We ran r2SCAN on Mn₂Rh₅ZnB₂ in #127 and found that its formation energy is -0.5 eV atom⁻¹.
When Na2CrU2Se6 in C2/m is calculated with r²SCAN+rVV10, the formation energy is -1.3 eV atom⁻¹.
When K₂Cd(O₂)(SeO₄)₂ in #2 is calculated with r2SCAN, the formation energy is -1.1 eV atom⁻¹.
When PbFCl-type lanthanum fluoroselenide in #129 is calculated with r2SCAN, the formation energy is -3.3 eV atom⁻¹.
We ran r2SCAN on LaPtAuAl2 in P4/nmm and found that its formation energy is -1.0 eV atom⁻¹.
We ran r²SCAN+rVV10 on BaGeP₂ in #15 and found that its formation energy is -0.8 eV atom⁻¹.
When YScAgIn in #216 is calculated with r2SCAN, the formation energy is -0.4 eV atom⁻¹.
We ran r2SCAN on K4PaPu3O12 in I4/mmm and found that its formation energy is -2.9 eV atom⁻¹.